Task: estimate the r2SCAN+rVV10, with independent particles result for tetragonal In2Ir2Sr [I4/mmm].
Answer: film's extinction coefficient k at 193 nm 1.48 and film's refractive index n at 193 nm 1.58